Calculated properties

## the reaction AlBr* → Al* + Br* on Mo(111)
RPBE//rev-vdW-DF2 results
remark: this method puts whole depositions too far uphill
ΔEr (each adsorbed species calculated separately): -0.38 eV

## 0.25 ML O(hcp)/Ru(0001) in the (2×2) phase, reaction RuO4 → RuO3* + O*, 1.01 nm² cell
optB88-vdW//r²SCAN+rVV10 results
remark: not checked against measurements
ΔE_rxn (separated reactants → adsorbed products): -2.97 eV

## cleavage of hydrogen from surface-bound SiHI₂, with SiI₂ and H both staying adsorbed, on Mo₃Si(110) terminated by silicon
optB88-vdW//rev-vdW-DF2 results
remark: not checked against measurements
ΔEr (each adsorbed species calculated separately): 0.28 eV

## the reaction CH2NH2* → CH2NH* + H* on Al/Sc-terminated Al3Sc(111)
rev-vdW-DF2 results
remark: not checked against measurements
ΔEr (each adsorbed species calculated separately): -0.58 eV

## Si(100)-(2×1), with one H on each dimer atom, reaction GeH4 → GeH3* + H* (opening one of the surface's Si-Si bonds), 1.18 nm² cell
rev-vdW-DF2//r²SCAN+rVV10 results
remark: not checked against measurements
ΔE_rxn (separated reactants → adsorbed products): -0.29 eV

## reaction CHCHCHCHCO* + O* → CCHCHCHCO* + OH* on the Rh(111) surface
RPBE//rev-vdW-DF2 results
remark: not checked against measurements
ΔEr (each adsorbed species calculated separately): 0.36 eV

## the reaction CH2N* → CH2* + N* on W(110)
rev-vdW-DF2 results
remark: not checked against measurements
ΔEr (each adsorbed species calculated separately): -0.75 eV

## amorphous SiO₂ with 4.1 OH/nm², reaction MoF6 → MoF5* + F* at a full inhibitor layer of acetylacetone (enol) (bound by Hacac → C5H7O2* + H*; 0.7 per nm²), 1.45 nm² cell
r²SCAN+rVV10 results
remark: not checked against measurements; a product has no bond to the surface, and might desorb; one patch of a glass that a learned potential made; the slab has a lower form
ΔE_rxn (separated reactants → adsorbed products): -1.21 eV

## dissociation step *CCHCHC(C)C → *CCHCHCC + *C on the (211) facet of Ir
RPBE//rev-vdW-DF2 results
remark: not checked against measurements
ΔEr (each adsorbed species calculated separately): -0.02 eV

## cyclopentadiene dehydrogenation (C5H6* → C5H5* + H*) on Ni/Si-terminated NiSi(111)
r²SCAN+rVV10//rev-vdW-DF2 results
remark: not checked against measurements
ΔEr (each adsorbed species calculated separately): -0.45 eV

## cleavage of hydrogen from surface-bound CH₃CCH, with CH₃CC and H both staying adsorbed, on Al₃Ta(110) terminated by aluminum
rev-vdW-DF2 results
remark: not checked against measurements
ΔEr (each adsorbed species calculated separately): 0.62 eV

## the reaction CH2C(O)CHN(CH2)CH2O* → CH2NCHC(CH2)O* + HCHO* on Cu(111)
rev-vdW-DF2 results
remark: not checked against measurements
ΔEr (each adsorbed species calculated separately): 0.73 eV

## reaction Ni(acac)* + H* → Ni* + Hacac* on Si-terminated NiSi2(111), Hacac: acetylacetone (enol), acac: acetylacetonate
rev-vdW-DF2 results
remark: this method puts whole depositions too far uphill
ΔEr (each adsorbed species calculated separately): 0.39 eV

## the reaction SiBrCl* → SiCl* + Br* on Si-terminated C54-TiSi2(111)
RPBE//rev-vdW-DF2 results
remark: not checked against measurements
ΔEr (each adsorbed species calculated separately): 0.10 eV

## cleavage of iodine from surface-bound SiF₂I, with SiF₂ and I both staying adsorbed, on TaSi₂(101̄2) terminated by silicon
r²SCAN+rVV10//rev-vdW-DF2 results
remark: not checked against measurements; the surface itself rearranges
ΔEr (each adsorbed species calculated separately): -0.33 eV

## reaction C2H4* → 2 CH2* on Si-terminated hexagonal MoSi2(10-11)
optB88-vdW//rev-vdW-DF2 results
remark: not checked against measurements
ΔEr (each adsorbed species calculated separately): -0.15 eV